Calculations on polar orthorhombic (Pca21) ZrO2 with Mg on 3.12% of the cation sites and compensating vacancies on 1.56% of the O sites ((001) film at +3% biaxial strain, one quasi-random Zr31MgO63 cell, lowest unconstrained path found for polarization reversal in 32 formula units) with r2SCAN+rVV10 yield a V‡ per cation site of 35.44 Å3 and a theoretical band gap E$_g$ (at the transition state) of 4.04 eV.
With r2SCAN+rVV10, we obtain for aluminum- and titanium-doped Pca2_1 HfO$_2$ with the two dopants on 12.5% and 6.25% of the cation sites respectively and 3.12% of the O sites vacant for charge compensation (fully relaxed Hf$_{26}$Al$_4$Ti$_2$O$_{62}$ supercell, one special quasi-random structure) (remark: the polar phase is strongly distorted) a volume/cation of 32.43 Å3 and an average polar distortion amplitude per anion, measured from the fluorite positions of 0.205 Å.
Calculations on Pca2₁ Hf$_{0.5}$Zr$_{0.5}$O$_2$ with 6.25% Al on cation sites, compensated by vacancies on 1.56% of O sites (Hf$_{15}$Zr$_{15}$Al$_2$O$_{63}$ SQS (one configuration), (111) film strained biaxially by -1%, collective polarization reversal, anions crossing the cation planes, Pbcm-mediated) with r2SCAN+rVV10 yield a V‡ per cation site of 32.28 Å3 and a theoretical band gap E$_g$ (at the transition state) of 3.75 eV.
Calculations on wurtzite-structure AlN containing 16.7 at.% magnesium and 16.7 at.% zirconium relative to total cations ((0001) film, 0% epitaxial strain, one Al$_{32}$Mg$_8$Zr$_8$N$_{48}$ SQS supercell) with r2SCAN+rVV10 yield a volume/cation of 22.95 Å3, an axial ratio of 1.554, an average internal parameter u of 0.3905 and an average in-plane stress (positive = tensile, negative = compressive) of 0.0 GPa.
Calculations on Al/Ta co-doped orthorhombic Pbcn Hf$_{0.5}$Zr$_{0.5}$O$_2$ with 12.5% Al and 12.5% Ta on the cation sites (fully relaxed Hf$_{12}$Zr$_{12}$Al$_4$Ta$_4$O$_{64}$ supercell, one special quasi-random structure) with r2SCAN+rVV10 yield a volume/cation of 35.01 Å3.
With r2SCAN+rVV10, we obtain for antipolar orthorhombic (Pbca) HfO2 with Ce on 37.5% of the cation sites (stress-free, one quasi-random Hf20Ce12O64 cell) a volume/cation of 36.03 Å3.
With r2SCAN+rVV10, we obtain for antipolar o-Hf$_{0.5}$Zr$_{0.5}$O$_2$ (Pbca) with Ti substituted at 6.25% of the cation sites (Hf$_{15}$Zr$_{15}$Ti$_2$O$_{64}$ SQS supercell, one configuration, matched to the polar phase's (001) plane at -1% biaxial strain, own lowest-energy orientation) a volume/cation of 32.69 Å3 and an average in-plane stress (positive = tensile, negative = compressive) of -2.8 GPa.
With r2SCAN+rVV10, we obtain for Pca2₁ HfO$_2$ with Lu on 6.25% and Ta on 6.25% of the cation sites (zero pressure, single Hf$_{28}$Lu$_2$Ta$_2$O$_{64}$ SQS realization, uniform (no nucleation or domain walls) switching via Pbcm with through-plane O displacement past the cations) a V‡ per cation site of 32.38 Å3 and a theoretical band gap E$_g$ (at the transition state) of 4.23 eV.
Calculations on lanthanum- and titanium-doped Pca2_1 Hf$_{0.5}$Zr$_{0.5}$O$_2$ with the two dopants on 6.25% and 3.12% of the cation sites respectively and 1.56% of the O sites vacant for charge compensation (stress-free, single Zr$_{15}$Hf$_{14}$La$_2$TiO$_{63}$ special quasirandom structure, lowest-barrier path found without constraints for polarization reversal in 32 formula units) with r2SCAN+rVV10 yield a V‡ per cation site of 34.15 Å3 and a theoretical band gap E$_g$ (at the transition state) of 3.44 eV.
Calculations on Ti-doped polar orthorhombic ZrO$_2$ (Pca2₁) with Ti on 6.25% of cation sites ((001) film, -2% epitaxial strain, one Zr$_{30}$Ti$_2$O$_{64}$ SQS supercell) with r2SCAN+rVV10 yield a volume/cation of 32.69 Å3, an average polar distortion amplitude per anion, measured from the fluorite positions of 0.306 Å and an average in-plane stress (positive = tensile, negative = compressive) of -9.4 GPa.
With r2SCAN+rVV10, we obtain for scandium-doped wurtzite GaN (41.7% of cation sites) ((0001) film, +1% epitaxial strain, one Ga$_{28}$Sc$_{20}$N$_{48}$ SQS supercell) a volume/cation of 25.08 Å3, an axial ratio of 1.519, an average internal parameter u of 0.3958 and an average in-plane stress (positive = tensile, negative = compressive) of 2.4 GPa.
With r2SCAN+rVV10, we obtain for polar orthorhombic (Pca21) Hf0.5Zr0.5O2 with Al on 6.25% of the cation sites and Ta on 6.25% of the cation sites (stress-free, one quasi-random Hf14Zr14Al2Ta2O64 cell, lowest unconstrained path found for polarization reversal in 32 formula units) a V‡ per cation site of 33.34 Å3 and a theoretical band gap E$_g$ (at the transition state) of 4.36 eV.
Calculations on Al/Nb co-doped orthorhombic Pbcn Hf$_{0.5}$Zr$_{0.5}$O$_2$ with 12.5% Al and 12.5% Nb on the cation sites (fully relaxed Hf$_{12}$Zr$_{12}$Al$_4$Nb$_4$O$_{64}$ supercell, one special quasi-random structure) with r2SCAN+rVV10 yield a volume/cation of 34.98 Å3.
With r2SCAN+rVV10, we obtain for rock-salt AlN doped with 41.7 at.% Cr (cation basis) (fully relaxed Al$_{28}$Cr$_{20}$N$_{48}$ supercell, one special quasi-random structure) (remark: an electronic state is unsure) a volume/cation of 17.20 Å3 and a total spin moment of the supercell, FM-initialized of 60 Bohr magnetons.
Calculations on P42/nmc tetragonal Hf$_{0.5}$Zr$_{0.5}$O$_2$ containing 6.25% aluminum and 6.25% tantalum on the metal sites (Hf$_{14}$Zr$_{14}$Al$_2$Ta$_2$O$_{64}$ SQS supercell, one configuration, matched to the polar phase's (001) plane at +2% biaxial strain, own lowest-energy orientation) with r2SCAN+rVV10 (remark: the tetragonal cell is distorted, and is tetragonal only on average) yield a volume/cation of 34.22 Å3 and an average in-plane stress (positive = tensile, negative = compressive) of 4.6 GPa.
Calculations on HfO$_2$:Si (6.25 cat%) in the monoclinic P21/c phase (Hf$_{30}$Si$_2$O$_{64}$ SQS supercell, one configuration, matched to the polar phase's (001) plane at 0% biaxial strain, own lowest-energy orientation) with r2SCAN+rVV10 yield a volume/cation of 33.45 Å3 and an average in-plane stress (positive = tensile, negative = compressive) of -6.4 GPa.
Calculations on the tetragonal (P42/nmc) phase of HfO$_2$ doped with Sr on 3.12% of cation sites, with 1.56% of the O sites vacant for charge compensation (fully relaxed Hf$_{31}$SrO$_{63}$ supercell, one special quasi-random structure) with r2SCAN+rVV10 (remark: the tetragonal cell is distorted, and is tetragonal only on average; the atoms moved further after the cell was relaxed, which leaves some stress) yield a volume/cation of 33.40 Å3.
Calculations on wurtzite-structure AlN containing 4.17 at.% indium and 4.17 at.% yttrium relative to total cations (fully relaxed Al$_{44}$In$_2$Y$_2$N$_{48}$ supercell, one special quasi-random structure) with r2SCAN+rVV10 yield a volume/cation of 21.64 Å3, an axial ratio of 1.595 and an average internal parameter u of 0.3828.
With r2SCAN+rVV10, we obtain for Mg-Si codoped zincblende AlN with 25% and 25% of the cations replaced, respectively (fully relaxed Al$_{24}$Mg$_{12}$Si$_{12}$N$_{48}$ supercell, one special quasi-random structure) a volume/cation of 21.08 Å3.
Calculations on aluminum- and silicon-doped Pca2_1 HfO$_2$ with the two dopants on 6.25% and 3.12% of the cation sites respectively and 1.56% of the O sites vacant for charge compensation (zero stress, single Hf$_{29}$Al$_2$SiO$_{63}$ SQS cell, homogeneous polarization switching with polar and spacer layers interchanged) with r2SCAN+rVV10 (remark: the band's highest image may be no saddle) yield a V‡ per cation site of 33.68 Å3 and a theoretical band gap E$_g$ (at the transition state) of 4.31 eV.
Calculations on wurtzite GaN with Hf on 12.5% of the cation sites and compensating vacancies on 4.17% of the cation sites (stress-free, one quasi-random Ga40Hf6N48 cell, uniform polarization reversal through the layered hexagonal structure) with r2SCAN+rVV10 yield a V‡ per cation site of 22.83 Å3, a transition-state c/a ratio of 1.401 and a theoretical band gap E$_g$ (at the transition state) of 1.92 eV.
With r2SCAN+rVV10, we obtain for wurtzite Al$_{0.67}$Sc$_{0.33}$N co-doped with Zn on 8.33% of cation sites and O on 8.33% of anion sites (fully relaxed Al$_{28}$Sc$_{16}$Zn$_4$N$_{44}$O$_4$ supercell, one special quasi-random structure) a volume/cation of 23.10 Å3, an axial ratio of 1.506 and an average internal parameter u of 0.4034.
Calculations on ZrO$_2$:Ge (polar orthorhombic, Pca2_1) with Ge on 6.25% of cation sites and 3.12% of O sites vacant, the vacancies uncompensated (fully relaxed Zr$_{30}$Ge$_2$O$_{62}$ supercell, one special quasi-random structure) with r2SCAN+rVV10 yield a volume/cation of 34.10 Å3 and an average polar distortion amplitude per anion, measured from the fluorite positions of 0.236 Å.
With r2SCAN+rVV10, we obtain for cubic zinc-blende Al$_{0.83}$Sc$_{0.17}$N with 2.08% of the cations substituted by La (fully relaxed Al$_{39}$Sc$_8$LaN$_{48}$ supercell, one special quasi-random structure) a volume/cation of 22.37 Å3.